Calculated properties

1. Ti₂AlC (R-3m): r²SCAN states at the Fermi level per eV per atom of its element (Ti 3d) 0.47, states at the Fermi level per eV per atom of its element (Al 3p) 0.16, states at the Fermi level per eV per atom of its element (C 2p) 0.034
2. CeRu4P12 (Im-3): r²SCAN shear modulus 119 GPa, Young's modulus 292 GPa, Poisson ratio 0.22, density 5.80 g/cm³, hydrostatic bulk modulus 174 GPa, universal anisotropy index 0.00